1. amorphous InGaZnO4 generated with a cooling rate of 3 K/ps, O atom (bonded to 2 In, 1 Ga and 1 Zn; 3.85 Å from the defect) at an O vacancy holding one H (charge -1; as H on metal; the missing O was bonded to 2 Ga and 1 Zn; nearest metals Zn at 1.4 Å, Ga at 1.4 Å, Ga at 2.0 Å, Zn at 3.4 Å and Zn at 3.7 Å): LAK on r2SCAN geometries (remark: such values missed their lab check; a learned potential made the glass; it may ionize in a larger cell; metals trap two of the electrons, and in HSE06 such forms are almost never as stable as charge +1) ¹⁷O quadrupolar coupling constant C_Q 1.55 MHz